DFT results

formula; symmetry; observed; method; remark; E_f [eV/atom]
tetragonal Ga7AsSb6; I-4m2, no. 119; -; r²SCAN; -; -0.2
trigonal Pb2As2S3Po2; P-3m1, no. 164; -; r²SCAN+rVV10; -; -0.3
trigonal NbTiHf4N6; P3m1, no. 156; -; LAK; doubtful: it includes the strain energy of another functional's geometry; -1.7
Zr2Cu3AgSn4; C222; -; LDA; doubtful: it includes the strain energy of another functional's geometry; -0.1
tetragonal Ga6Pd; P4/mmm, no. 123; -; r²SCAN; -; -0.1
TiPtAl2; P4/mmm; -; PBEsol; -; -0.7
MnRuSi4; P4/mmm; -; PBEsol; -; -0.5
monoclinic In5Cu2Ag; Cm, no. 8; -; HSE06; -; 0.0
hexagonal ordered Ta0.5Nb0.5C; P-6m2, no. 187; -; PBEsol; -; -0.6
tetragonal CuHfZr; P4/nmm, no. 129; -; optB86b-vdW; doubtful: it includes the strain energy of another functional's geometry; -0.2
In3B2NAs4; Imm2; -; HSE06; doubtful: it includes the strain energy of another functional's geometry; 0.3
Fe3Si; Fm-3m; formation enthalpy = -93.8 kJ/mol (298 K); SCAN+rVV10; -; -0.3
tetragonal Co2NiGe2; P4/mbm, no. 127; -; r²SCAN; -; 0.0
tetragonal AlLiS2; I-42d, no. 122; -; r²SCAN; -; -1.5
cubic Ni6BBi2; Fm-3m, no. 225; -; PBEsol; -; 0.0
orthorhombic Au5Hf; Cmmm, no. 65; -; r²SCAN-L; doubtful: it includes the strain energy of another functional's geometry; -0.2
WMnFeGa; P-42m; -; LDA; doubtful: it includes the strain energy of another functional's geometry; -0.1
rhombohedral Al4NAs2Sb; R3m, no. 160; -; PBEsol; -; -0.2
orthorhombic Ge2SnSSe2; Imm2, no. 44; -; r²SCAN; -; -0.2
tetragonal Pt4YCa3; I4/mmm, no. 139; -; optB88-vdW; doubtful: it includes the strain energy of another functional's geometry; -1.1
orthorhombic Mn2CdO4; Imma, no. 74; -; r²SCAN; -; -1.7
trigonal GaBP2; P3m1, no. 156; -; SevenNet-l3i5 (machine-learned potential); -; -0.2
orthorhombic Co3FeMn4; Pmmm, no. 47; -; SevenNet-l3i5 (machine-learned potential); -; 0.0
cubic PbZn3Te4; P-43m, no. 215; -; r²SCAN; -; -0.4
tetragonal In3B2P5; P4/mmm, no. 123; -; r²SCAN; -; 0.5
rhombohedral SnCdPb2Te4; R3m, no. 160; -; SCAN; doubtful: it includes the strain energy of another functional's geometry; -0.3
orthorhombic ordered Hf0.5Zr0.5WSi; Amm2, no. 38; -; r²SCAN; -; -0.1
rhombohedral Au2AsSe; R-3m, no. 166; -; RPA@r²SCAN; -; 0.2
tetragonal MnRhZr4; I422, no. 97; -; PBEsol; -; -0.3
TiTaWCo; F-43m; -; MACE-MPA-0 (machine-learned potential); -; -0.1
Li2MgCdBi2; P-4m2; -; PBEsol; -; -0.3
rhombohedral KAsSeTe; R3m, no. 160; -; PBEsol; -; -0.5